crystal	space group	system	theory	remark	highest phonon wavenumber at q = 0 (without LO–TO splitting) [1/cm]
LaLu3N2Se2F2	Cm	+1% biaxial strain in the (010) plane	r²SCAN	without LO-TO splitting	594
Na2HgGeTeSSe2	P1	-	r²SCAN	without LO-TO splitting	364
D03 Fe3Ge	-	+2% biaxial strain in the (110) plane	r²SCAN	without LO-TO splitting	294
Co4GeSi	P4/mmm	-	GGA-PBEsol	without LO-TO splitting	430